According to r²SCAN+rVV10, the reaction [O]* + MoO2Cl2 → Cl* + [O]MoO2Cl* at a full inhibitor layer of pivalic acid (bound by tBuCOOH → C5H9O* + O* + ½ H2; 2.6 per nm²) on bare Mo(110) surface (1.54 nm² cell) (remark: not checked against measurements; the top may be a constrained point on the way into the layer) has an energy of the transition state with respect to the separated reactants of -0.33 eV. According to r²SCAN+rVV10//rev-vdW-DF2, cleavage of hydrogen from surface-bound CH$_2$CH, with CH$_2$C and H both staying adsorbed, on NiSi$_2$(111) terminated by silicon (remark: not checked against measurements) has a reaction energy E$_{rxn}$, non-interacting separate adsorbates of 0.62 eV. At the HSE06 level, oxygen interstitial (O_i) in a-In-Ga-Zn-O with In:Ga:Zn = 1:1:2 (at a site where it rests at charge 0 as a peroxide ion, with O bonded to In at 2.17 Å, Zn at 2.25 Å, In at 2.31 Å, and O bonded to Zn at 1.95 Å, In at 2.12 Å) (remark: a learned potential made the glass; not checked against measurements, and a related check on crystals missed; one site in one model) shows a transition level (0/2-) above E$_v$ of 1.27 eV. At the PBEsol level, the boundary between matrix and twin for (433) twinning in C11b-phase WSi$_2$ (remark: not checked against measurements) shows an interfacial work of separation of 3.66 J m-2. According to scalar-relativistic LDA, an isolated neutral Cl–Ca atom pair (lowest electronic state found, relative to the separate atoms) (remark: not checked against measurements) has an interaction energy at a separation of 0.15 Å of 11725.7 eV, an interaction energy at a separation of 0.2 Å of 6729.1 eV, an interaction energy at a separation of 0.25 Å of 4300.1 eV, an interaction energy at a separation of 0.3 Å of 2925.8 eV, an interaction energy at a separation of 0.35 Å of 2007.4 eV and an interaction energy at a separation of 0.4 Å of 1422.1 eV. According to rev-vdW-DF2, an adlayer of atomic Br on Si-terminated NbSi2(10-12) (1.53 nm² cell) (remark: not checked against measurements) has an integral formation energy per adsorbate at 0.7 nm⁻², referred to gaseous Br$_2$ of -2.02 eV, an integral formation energy per adsorbate at 2.6 nm⁻², referred to gaseous Br$_2$ of -2.03 eV, an integral formation energy per adsorbate at 3.9 nm⁻², referred to gaseous Br$_2$ of -2.00 eV and an integral formation energy per adsorbate at 5.2 nm⁻², referred to gaseous Br$_2$ of -1.95 eV. At the r²SCAN+rVV10 level, the band of the Zn-O stretch of OH bonded to Zn (mixed with the torsion of OH bonded to Zn; 4 modes per cell) on hydroxylated wurtzite ZnO(10-10), with 3.0 terminal OH, 3.0 bridging OH and 3.0 H2O per nm² (1.3 nm² cell) (remark: such values missed their lab check in r2SCAN+rVV10) shows an intensity-weighted ⟨ν̃_harm⟩ of 482 1/cm and a harmonic frequency with H replaced by D of 465 1/cm. According to HSE06-D3(BJ)//r²SCAN+rVV10, the reaction O-H* + Hf(NMe2)4 → O-Hf(NMe2)3* + HNMe2 (Hf(NMe2)4 = tetrakis(dimethylamido)hafnium) at a full inhibitor layer of aniline (bound by aniline + OH* → C6H6N* + H2O; 3.9 per nm²), less one molecule per cell, on a-Ta$_2$O$_5$ (4.7 OH/nm²) (1.27 nm² cell) (remark: not checked against measurements; from a constrained structure, not a true saddle; one patch of a glass that a learned potential made; the slab has a lower form; the top may be a constrained point on the way into the layer) has an energy of the transition state with respect to the separated reactants of -0.74 eV.